First-principles data

amorphous SiO2 with 4.1 OH per nm², band of the Si-O stretch of OH bonded to Si (mixed with the motion of the slab's own bonds; the lower in wavenumber of 2 such; 4 modes per cell) at the reacting site before the step O-H* + SiMe3(NMe2) → O-SiMe2(NMe2)* + CH4, 1.5 nm² cell / PBEsol (remark: not checked against measurements; one small patch, and a learned potential made the glass; rough, from few k-points) / infrared intensity (per cell, summed over both in-plane directions) 580 km/mol